crystal & space group & theory & result \\
\hline
Zn5HgS6 & P1 & rVV10 & average distance between Zn and its 2 nearest neighbours 2.379 angstrom \\
Zn2HgSe3 & P1 & rev-vdW-DF2 & average distance between Zn and its 2 nearest neighbours 2.474 angstrom \\
La$_2$Zn$_2$CdGa$_2$ & C2/m & r²SCAN & average distance between Zn and its 2 nearest neighbours 2.610 angstrom; average distance between Cd and its 2 nearest neighbours 2.710 angstrom \\
Rb4ZnCdPbSn & Cm & PBEsol & average distance between Zn and its 2 nearest neighbours 2.633 angstrom; average distance between Cd and its 2 nearest neighbours 2.777 angstrom \\